Simulation summary

According to rev-vdW-DF2//r2SCAN+rVV10, the etch step H(g) → H (on its neighbour O), with none of the surface's bonds parted, though O-Si is stretched to 2.3 Å (the first reaction of H• near the Si-O back bond of (*O)2(*S)SiF; S in place of one of the site's O neighbours) on OH-terminated α-cristobalite SiO2(101) (4.9 single silanols/nm²) (simulation cell with a 1.63 nm² cross-section parallel to the surface) (remark: not checked against measurements) has an adsorption energy of the reactant in the initial state, negative when bound of -0.08 eV and a reaction energy ΔE_r from the isolated reactants to the product of 0.52 eV.